First-principles data

Q: What does DFT-PBEsol give for the band of the in-plane vibration of H bonded to three Rh (the lower in wavenumber of 2 such; one mode per cell) at the reacting site before the step Br* + H* → HBr (earlier: HBr dissociates at a bond to H) on adsorbate-free Rh(111) (cell area 1.0 nm²) (remark: such values missed their lab check in r2SCAN+rVV10)?
A: The wave number (harmonic) is 779 1/cm.

Task: estimate the DFT-HSE06 result for the Cl(C)–Sc(Si) complex in 4H-silicon carbide (4H polytype, charge -1, spin 1/2, on the hexagonal site of C and the quasi-cubic site of Si, about C1 symmetry, nucleus: Si with 3 C at 1.83 to 1.84 Å, 1 Cl at 2.38 Å and 3 Si at 2.63 to 2.64 Å, with the most spin) (remark: the isotropic part lacks core polarization).
Answer: smallest-magnitude principal value of the ²⁹Si hyperfine tensor -56.7 MHz, ²⁹Si hyperfine parameter A_2 (principal values ordered by magnitude) -56.8 MHz and ²⁹Si HF tensor principal value A_ii (largest in magnitude) -190 MHz

Q: What does RPBE//r²SCAN+rVV10 give for the reaction O-Ru(C5H5)* + O3 → O-Ru(C5H5O3)* (oxidant's insertion; following O-H* + RuCp2 → O-Ru(C5H5)* + CpH; the grafted Ru is bonded to one O and one OH of the surface) on α-cristobalite SiO2(101) surface with a single-silanol density of 4.9 nm⁻² (1.63 nm² surface cell) (remark: not checked against measurements; the surface has already gained unpaired spins)?
A: The pre-reaction adsorption energy, negative when bound is -0.44 eV.

Task: estimate the ωB97M-V//r²SCAN+rVV10 result for the reaction N-AlMe(OiPr)* + NH2 → N-Al(NH2)(OiPr)* + Me (ligand's substitution by a radical; following N-H* + AlMe2(OiPr) → N-AlMe(OiPr)* + CH4; the grafted Al is bonded to one N and one NH2 of the surface) on AlN(10-10), with one NH2 on each top Al and one H on each top N (0.93 nm² cell) (remark: not checked against measurements).
Answer: pre-reaction adsorption energy, negative when bound -0.36 eV, reaction energy ΔE, separated reactants → separated products -1.17 eV, energy of the adsorbed products relative to the separated reactants, before desorption -1.40 eV and energy of desorption of the gaseous product 0.23 eV

Q: What does DFT-r2SCAN give for diffusion of the interstitial O along the coincidence interface of Al3Sc(111) with N-terminated WC-type TaN(0001) (matched at 1:4 surface cells, rotated by 0°, TaN strained by -1.6% and -1.6%) (remark: this method missed its lab check; an idealized interface)?
A: The segregation energy relative to the same defect in bulk Al3Sc (negative = favourable) is -1.20 eV.

Task: estimate the r²SCAN with HSE06 band edges result for Au on Pb's site in tetragonal PbTiO3 [P4mm] (remark: spin-orbit coupling matters here, and is left out; less sure for a partly filled d or f shell; the host's gap is unsure; this method missed its lab check).
Answer: trap level E_t − E_v (+1/−1) 1.19 eV and trap depth E_c − E_t (+1/−1) 1.86 eV

Task: estimate the DFT-r2SCAN result for Sb substituting for Ta in amorphous Ru50Ta50 (arithmetic mean over sites) (remark: not checked against measurements; a learned potential made the glass; only 1 site gave a value; sites were chosen for an easy hop of the host's atom).
Answer: binding energy of the solute–V_Ta pair at neighbouring sites (positive = bound) 0.36 eV

Q: What does r²SCAN+rVV10 on rev-vdW-DF2 geometries give for an ordered monolayer of the silanetriol C6H7F9O3Si (O-H* + R-Si(OH)3 → O-Si(OH)2R* + H2O, R = 1H,1H,2H,2H-perfluorohexyl) on surface-hydroxylated alpha-Al2O3(0001) with bridged OH groups at an areal density of 15.3 nm⁻² (2.56 molecules/nm², 1 per cell) (remark: this kind of calculation missed its lab check; such changes were mostly too negative; the silanes aren't cross-linked)?
A: The work function change upon coating (vacuum level shift, no band bending) is 0.91 eV.

Task: estimate the DFT-HSE06 result for a C(i) center in m-zirconium oxide (total spin moment of 1 μB in the -1 charge state and 0 μB in the -2 charge state, with a metastable structure in the -2 charge state) (remark: one charge is never the lowest (negative U); such barriers missed their lab check, and real ones can be far lower).
Answer: classical barrier for electron capture at charge state -1 (configuration-coordinate diagram) 0.05 eV and Marcus activation energy for electron capture by the defect in charge state -1 0.04 eV

Task: estimate the ωB97M-V with measured sublimation enthalpies result for the reaction Pt(acac)2(g) + 3/2 SiH4(g) → Pt(s) + 3/2 SiH3OC(CH3)(CHC(CH3)(O))(g) + 1/2 CH3C(CH2)OH(g) + 1/4 C2H4(g) + 1/2 HCHO(g) (acac: acetylacetonate) (remark: this method missed its lab check).
Answer: change in enthalpy on reaction, ΔH, at 298 K -1.77 eV

Q: What does LAK on r²SCAN geometries give for an O atom (bonded to 3 In and 1 Zn; 3.75 Å from the defect) at an O vacancy (charge +2; the missing O was bonded to 4 In; nearest metals In at 2.4 Å, In at 2.4 Å, In at 2.7 Å, In at 2.9 Å and Zn at 3.6 Å) in amorphous In-Zn mixed oxide with a molar In-to-Zn ratio of 2:1 (remark: such values missed their lab check; a learned potential made the glass)?
A: The ¹⁷O C_Q is 3.03 MHz.

Q: What does DFT (LDA) give for Hf-alloyed SrZrO3 perovskite with 6 Hf on the Zr sublattice per 8 formula units (single stress-free SQS, space group P21/m, pseudocubic axes a ≤ b ≤ c, single-domain response at 0 K and constant strain) (remark: not checked against measurements)?
A: The large-signal ε_r (E ∥ a, ±1 MV/cm) is 30.7, the ΔP_a at E = 1 MV/cm is 2.63 μC/cm² and the energy stored per unit volume at 1 MV/cm in the a direction is 1.32 J/cm³.